According to r2SCAN molecular dynamics, the recoil ejection of OH from the surface of rearranged form of bare monoclinic HfO2(001), then modified (added HCl: 0.9 per nm²) (kick along the outward normal to the group OH as a whole, which has 2 O-Hf bonds to the surface and whose O lies 0.94 Å below the highest atom, 1.06 nm² cell at 0 K, one trajectory after a recoil of 7.646 eV) has a potential energy change at 5.94 fs of 1.27 eV, a potential energy change at 12.77 fs of 3.21 eV, a potential energy change at 21.07 fs of 4.41 eV, a potential energy change at 30.07 fs of 5.18 eV, a potential energy change at 43.57 fs of 5.97 eV and a potential energy change at 57.02 fs of 6.14 eV.
At the r2SCAN+rVV10 level, the reaction O-GaEt2* + H2O2 → O-GaEt(OEt)* + H2O (oxidant's insertion; following O-H* + GaEt3 → O-GaEt2* + C2H6; the grafted Ga is bonded to one O and one OH of the surface) on low-cristobalite SiO2(101) carrying 4.9 single (Q³) SiOH groups per 100 Å² (simulation cell of area 1.63 nm²) (remark: not checked against measurements; a higher saddle may lie on the way; the saddle covers only a later part of the step; the saddle covers only part of the step) shows a reverse barrier height measured from the adsorbed product state of 0.11 eV.